Computed values

r²SCAN+rVV10 on rescaled rev-vdW-DF2 geometries run on substitutional Cu at the Ru site 4.2 Å below the Al/Ru-terminated RuAl(110) surface (remark: the same calculation in rev-vdW-DF2 missed its lab check on pure metals; the slab may have a lower magnetic state) finished: substitution energy of Cu for Ru relative to bulk Cu and bulk Ru = 0.30 eV
r²SCAN+rVV10 on rescaled rev-vdW-DF2 geometries run on Zn in place of one Si atom in the top plane of the Si-terminated MnP-type RhSi(011) surface, axes b < a < c (remark: the same calculation in rev-vdW-DF2 missed its lab check on pure metals) finished: substitution energy of Zn for Si relative to bulk Zn and bulk Si = 0.87 eV, energy of segregation from the corresponding site 4.2 Å deep to this site (negative if favorable) = -0.69 eV
RPBE on rescaled rev-vdW-DF2 geometries run on Ge in place of one Al atom 2.2 Å below the Al/Rh-terminated RhAl(110) surface (remark: the same calculation in rev-vdW-DF2 missed its lab check on pure metals) finished: substitution energy of Ge for Al relative to bulk Ge and bulk Al = 1.32 eV, energy of segregation from the corresponding site 4.3 Å deep to this site (negative if favorable) = -0.25 eV
RPBE on rescaled rev-vdW-DF2 geometries run on Ti(0001) with one top-layer Ti atom replaced by Br, Br relaxes off the site (remark: the same calculation in rev-vdW-DF2 missed its lab check on pure metals; magnetic, but relaxed without spin; metastable, as the impurity lies lower away from the site) finished: substitutional formation energy E_f (μ_Br from gaseous HBr minus 1/2 H2, μ_Ti from bulk solid Ti) = -1.69 eV, energy of segregation from the corresponding site 4.5 Å deep to this site (negative if favorable) = -3.14 eV
r²SCAN+rVV10 on rescaled rev-vdW-DF2 geometries run on ZrSi2(021) slab with one Mo atom substituted at the Zr site 4.3 Å below its Si-terminated surface, axes c < a < b (remark: the same calculation in rev-vdW-DF2 missed its lab check on pure metals) finished: substitution energy of Mo for Zr relative to bulk Mo and bulk Zr = 1.98 eV, energy of segregation from the corresponding site 4.6 Å deep to this site (negative if favorable) = -0.02 eV
rev-vdW-DF2 run on NbSi2(10-12) slab with one I atom substituted at the Nb site 1.2 Å below its Si-terminated surface, I relaxes off the site (remark: this method missed its lab check on pure metals; a host atom moved far off its site) finished: substitutional formation energy E_f (μ_I from gaseous HI minus 1/2 H2, μ_Nb from bulk solid Nb) = 0.94 eV
r²SCAN+rVV10 on rescaled rev-vdW-DF2 geometries run on Ta in place of one Mo atom 1.5 Å below the Si-terminated Mo3Si(110) surface (remark: the same calculation in rev-vdW-DF2 missed its lab check on pure metals) finished: substitution energy of Ta for Mo relative to bulk Ta and bulk Mo = -0.27 eV, energy of segregation from the corresponding site 4.1 Å deep to this site (negative if favorable) = -0.06 eV
RPBE on rescaled rev-vdW-DF2 geometries run on Mg in place of one Cu atom 1.2 Å below the Cu(110) surface (remark: the same calculation in rev-vdW-DF2 missed its lab check on pure metals) finished: substitution energy of Mg for Cu relative to bulk Mg and bulk Cu = -0.22 eV, energy of segregation from the corresponding site 3.7 Å deep to this site (negative if favorable) = -0.12 eV
PBEsol on r²SCAN geometries run on Mg substituted at the Ru position in non-crystalline Ru50Ta50, mean over sites (remark: not checked against measurements; a learned potential made the glass; only 2 sites gave a value) finished: formation energy of the substitutional atom, bulk Mg and Ru references = 1.07 eV
r²SCAN+rVV10 on rescaled rev-vdW-DF2 geometries run on Pd(100) with one top-layer Pd atom replaced by Mo (remark: the same calculation in rev-vdW-DF2 missed its lab check on pure metals) finished: substitution energy of Mo for Pd relative to bulk Mo and bulk Pd = -0.25 eV, energy of segregation from the corresponding site 3.9 Å deep to this site (negative if favorable) = 1.03 eV
RPBE on rescaled rev-vdW-DF2 geometries run on substitutional Ni at the Co site 4.3 Å below the Co/Si-terminated CoSi(100) surface (remark: the same calculation in rev-vdW-DF2 missed its lab check on pure metals; the clean slab may be magnetic) finished: substitution energy (Ni taken from ferromagnetic solid Ni, Co returned to ferromagnetic solid Co) = 0.06 eV
r²SCAN+rVV10 on rescaled rev-vdW-DF2 geometries run on TaSi2(10-12) slab with one Cu atom substituted at the Ta site 1.2 Å below its Si-terminated surface (remark: the same calculation in rev-vdW-DF2 missed its lab check on pure metals) finished: substitution energy of Cu for Ta relative to bulk Cu and bulk Ta = 1.91 eV, energy of segregation from the corresponding site 4.2 Å deep to this site (negative if favorable) = -1.75 eV